Computed values

## activated complex in the gas-phase protolytic reaction between TaCl$_{2}$F$_{3}$ and HCl that yields TaCl$_{3}$F$_{2}$ and HF, singlet path
ωB97X-D3(BJ) results
Ta-F distance (breaking bond): 2.08 Å
Ta-F Mayer bond order (breaking bond): 0.55
H-Cl distance (breaking bond): 1.51 Å
H-Cl Mayer bond order (breaking bond): 0.55
Ta-Cl distance (forming bond): 2.58 Å
Ta-Cl Mayer bond order (forming bond): 0.54